Task: estimate the r2SCAN meta-GGA result for orthorhombic AlFe14Ti in Cmmm, orthorhombic.
Answer: elongation of the Wulff polyhedron 1.03, ECS flatness 1.025, weighted surface energy of the Wulff shape 2.45 J/m^2, formation energy ΔEf for a 5 nm crystallite 0.150 eV/atom and Wulff shape sphericity Ψ 0.97

Q: What does r2SCAN meta-GGA give for Na4SeO5 in P-1 (remark: with most of the surface rearranged)?
A: The elongation of the Wulff polyhedron is 1.17, the ECS flatness is 1.047, the relative area of the most exposed facet family in the Wulff construction is 24 %, the weighted surface energy of the Wulff shape is 0.62 J/m^2, the formation energy ΔEf for a 5 nm crystallite is -1.424 eV/atom and the Wulff shape sphericity Ψ is 0.90.